DFT results

HSE06 hybrid DFT gives LaPdGe2Si [I4mm] (+2% biaxial strain in the (100) plane) a N(E) within ~0.2 eV of E_F of 0.214 states/eV per atom and an avg. in-plane stress (+ = tension) of 3.080 GPa.